Simulation summary

Within LDA, substitutional O on the N site (O_N) (site 1 of 2) in Al4N3P (space group Cmc21) (on 1 of 18 sublattice sites) (remark: doubtful: it includes the strain energy of another functional's geometry) is found to have a ΔE_sub of -1.02 eV.
Within PBEsol, substitutional Pt on the Ni site (Pt_Ni) in SrVNiAs2 (space group I-4m2) (on 1 of 5 sublattice sites) is found to have a ΔE_sub of -0.19 eV.
Substitutional Ge on the Sn site (Ge_Sn) in Au7AgSn2Sb2 (space group C2/m) (on 1 of 8 sublattice sites) was studied in HSE06 (remark: doubtful: it includes the strain energy of another functional's geometry), where its ΔE_sub equals 0.38 eV.
Within r2SCAN+rVV10, substitutional Cu on the Ta site (Cu_Ta) in L12 TaRh3 (on 1 of 8 sublattice sites) is found to have a ΔE_sub of 3.14 eV.